| formula | space group | system | functional | remark | result |
|---|---|---|---|---|---|
| Ta2W9Mo intermetallic | P-3m1, trigonal | -1.6% biaxial strain in the (11-20) plane | DFT-r2SCAN | - | volume per atom 16 Å^3/atom |
| Ti2TaNb5 | P42/mmc | - | N12 | - | DOS within ~0.4 eV of EF 1.599 states/eV per atom |
| MgCdCoAs2O8 | P1 | +0.8% biaxial strain in the (001) plane | DFT-r2SCAN | doubtful: the result may have an error that comes from the set-up or the analysis | electron effective mass 0.45 m0 |
| Ga2CS | I-42d, tetragonal | - | DFT-HSE06 | - | formation energy from the elements -0.2 eV/atom |
| PdAuCu2In8 | I4/mmm | - | DFT-r2SCAN | - | formation energy from the elements -0.2 eV/atom |
| PtPdSe2O6 | P-1, triclinic | -1% uniaxial strain along [001] | r2SCAN+rVV10 | - | orientationally averaged effective hole mass (harmonic average) 2.360 m0 |
| SnHgAg2S3Se | Pc, monoclinic | - | DFT (LDA) | doubtful: it includes the strain energy of another functional's geometry | formation energy from the elements -0.2 eV/atom |
| mu-Co7Nb6 | R-3m, rhombohedral | - | vdW-DF2 | - | DOS within ~0.4 eV of EF 1.274 states/eV per atom; degree of spin polarisation around EF -0.36 %; largest atomic spin magnetic moment 0.154 Bohr magnetons |
| Mo2CrTiC2N2 | P-3m1, trigonal | - | MACE-MPA-0 (machine-learned potential) | - | formation energy from the elements -0.4 eV/atom |
| ZrCoNiZn intermetallic | F222, orthorhombic | +3% biaxial strain in the (110) plane, other dimensions held | DFT-r2SCAN | - | DOS within ~0.2 eV of EF 0.578 states/eV per atom; Fermi velocity averaged over the Fermi surface 3.545 10⁵ m/s; total energy per atom referenced to zero strain 26.17 meV atom⁻¹; mean in-plane stress σ∥ (positive = tensile) 9.830 GPa |
| TaNbMo12 | R-3 | +0.75% biaxial strain in the (0001) plane | DFT-r2SCAN | - | volume per atom 16 Å^3/atom |
| Nb5Ni | Cmmm | +1% uniaxial strain along [001] | DFT-r2SCAN | - | first-shell Nb bond distance (max.) 3.332 angstrom; mean transverse strain ε_trans -0.339 % |
| NiLaBaAsO6 | Cm, monoclinic | - | DFT-PBEsol | - | formation energy from the elements -2.2 eV/atom |
| Hf4Mn intermetallic | I4/m, tetragonal | - | DFT-HSE06 | - | formation energy from the elements 0.2 eV/atom |
| MnFe2Pd2Ni7 intermetallic | Pmm2, orthorhombic | - | DFT-PBEsol | - | volume per atom 11 Å^3/atom |
| ScY2Ga2N5 (scandium yttrium gallium nitride) | Imm2, orthorhombic | - | DFT-r2SCAN | without LO-TO splitting | top zone-centre optical mode 665 cm^-1 |